Computed values

triclinic ordered NiBr0.5Cl1.5 [P1], P1 configuration, 36% heteroatomic pairs by rVV10 (remark: doubtful: it relaxed to a cell whose proportions differ from the given one's by over 8%) → E_form -0.6 eV/atom
cubic IrCoRuNb [F-43m] by HSE06 (remark: doubtful: it includes the strain energy of another functional's geometry) → E_form -0.1 eV/atom
orthorhombic ordered Sr2AsCl0.5Br0.5 [Imma] by GGA-PBEsol → harmonic mean of the directional hole effective masses 0.282 m_e, ΔE relative to the P2/m ordered structure (46% unlike pairs) 37.77 meV/atom
Sc2In3YSb6 [P3m1] by GGA-PBEsol → E_form -0.4 eV/atom